Calculated properties

When triclinic BaTi₆O₁₂ (P1̄, no. 2) is calculated with r2SCAN+U, the elastic shear modulus is 34.4 GPa, the Young's modulus (Y) is 94.4 GPa, the Poisson's ratio is 0.37, the crystal density is 4.43 g/cm3, the bulk modulus B is 105 GPa and the universal elastic anisotropy index is 16.

When tetragonal BaCuGe₃ (I4mm, no. 107) is calculated with r²SCAN, the elastic shear modulus is 41.2 GPa, the Young's modulus (Y) is 102 GPa, the Poisson's ratio is 0.24, the crystal density is 6.56 g/cm3, the bulk modulus B is 65.4 GPa and the universal elastic anisotropy index is 0.22.

We ran r²SCAN on orthorhombic ordered Ba₀.₅Sr₀.₅Sn (Amm2, no. 38) and found that its elastic shear modulus is 20.3 GPa, its Young's modulus (Y) is 50.5 GPa, its Poisson's ratio is 0.24, its crystal density is 5.12 g/cm3, its bulk modulus B is 32.7 GPa and its universal elastic anisotropy index is 0.39.

We ran r²SCAN on V2IrSi2 (P4/mbm) and found that its elastic shear modulus is 125 GPa, its Young's modulus (Y) is 305 GPa, its Poisson's ratio is 0.22, its crystal density is 8.43 g/cm3, its bulk modulus B is 178 GPa and its universal elastic anisotropy index is 0.13.

We ran r2SCAN+rVV10 on wurtzite InAs (P63mc) and found that its elastic shear modulus is 28.0 GPa, its Young's modulus (Y) is 72.6 GPa, its Poisson's ratio is 0.30, its crystal density is 5.60 g/cm3, its bulk modulus B is 59.9 GPa and its universal elastic anisotropy index is 0.24. Measurements on InAs (F-43m) find a shear modulus of 28 GPa, a Young's modulus of 74 GPa and a Poisson's ratio of 0.28 (polycrystal). Measurements on InAs (phase not stated) find a density of 5.67 g/cm³ (single crystal, 4 K). Measurements on InAs (zincblende, F-43m) find a bulk modulus of 57.9 GPa.

We ran r²SCAN on tetragonal ZrAuAl₂ (P4/mmm, no. 123) and found that its elastic shear modulus is 69.1 GPa, its Young's modulus (Y) is 176 GPa, its Poisson's ratio is 0.27, its crystal density is 8.17 g/cm3, its bulk modulus B is 128 GPa and its universal elastic anisotropy index is 0.13.

When rhombohedral Pd₃AuSn₂Sb₆ (R3̄, no. 148) is calculated with r²SCAN, the elastic shear modulus is 19.8 GPa, the Young's modulus (Y) is 55.3 GPa, the Poisson's ratio is 0.39, the crystal density is 8.65 g/cm3, the bulk modulus B is 87.7 GPa and the universal elastic anisotropy index is 0.46.

When orthorhombic ScCo₆Al₅ (Cmmm, no. 65) is calculated with r²SCAN, the elastic shear modulus is 119 GPa, the Young's modulus (Y) is 286 GPa, the Poisson's ratio is 0.20, the crystal density is 6.15 g/cm3, the bulk modulus B is 156 GPa and the universal elastic anisotropy index is 0.10.